Simulation summary

Experiment gives ZrO2 (monoclinic, P21/c) a mean surface energy of 2.9 J/m² (surface enthalpy, hydrated surface, averaged over facets, calorimetry on nanoparticles). At the PBEsol level, a (110) slab of baddeleyite (zirconium oxide) (3.6 Å thick) shows a surface energy γ of 1.10 J m⁻².
At the TASK level, rock salt gallium(II) telluride (Fm-3m) shows a mean density of states in a window of roughly ±0.2 eV centred on EF of 0.378 states/eV per atom and an average Fermi velocity of 11.77 10⁵ m/s.